DFT results

hydroxylated m-ZrO2(-111) (4.5 bridging OH/nm²) after adsorption of 0.8 HF/nm², 1.33 nm² slab cell | r2SCAN+rVV10 (remark: a rebuilt layer, which a real surface needn't reach; from a provisional projection) | mean H-O ICOHP (added H bonded to 1 O): -9.10 eV | mean H-O bond order ICOBI (added H bonded to 1 O): 0.78